Ba2WO5 [Pnma, #62] (+1.5% [001]/[100] shear strain) was studied in r2SCAN, where its strain energy per atom equals 0.549 meV atom⁻¹ and its shear component of the stress tensor equals 0.751 GPa.

Li8Sn [I4/mmm, #139] was studied in PET-OMAD-S (machine-learned potential), where its E_f equals -0.18 eV/atom.

Within r²SCAN+D3(BJ), NbW4S9Te [R3m] is found to have a density of electronic states g(E) within roughly 0.4 eV on either side of the Fermi level of 0.171 states/eV per atom.

Pb3Hg2S4Te [Imm2, #44] was studied in r2SCAN, where its conduction-band effective mass equals 0.49 m₀.

C16H4F6P2Se2 [P-1, #2] was studied in LDA, where its conduction-band effective mass equals 4.26 m₀.

Within PBEsol, HgNiC4N4S4 [I-4, #82] is found to have an E_f of 0.28 eV/atom.

Within LDA, barium hexafluorozirconate [Fm-3m, #225] (under biaxial strain of -2.25% in the (110) plane) is found to have a computed energy band gap of 6.99 eV.

Within r²SCANh, ordered Cd0.75Hg0.25Te [Amm2, #38] is found to have a computed energy band gap of 1.07 eV. Experimentally, Cd0.75Hg0.25Te (alloy, F-43m) has an optical gap of 1.15 eV (film, electrodeposited as x = 0.72, annealed at 300 C with Hg loss, optical absorption).

CoPd2NiSi4 [Pm] was studied in vdW-DF3-opt1, where its cell volume per atom equals 13.3 Å³/atom.

Within MS2, InSbS2 [C2/m, #12] (remark: doubtful) is found to have a directional harmonic mean hole mass ⟨1/mh*⟩⁻¹ of 0.309 m₀.

Within r2SCAN, Au2Ag6Bi [Immm, #71] (+2.25% [100]/[001] shear strain) is found to have a computed energy band gap of 0.00 eV.

Zr4Co4AlSn [C2/m, #12] was studied in MACE-MPA-0 (machine-learned potential) (remark: without LO-TO splitting), where its ω_max(Γ) equals 350 cm⁻¹.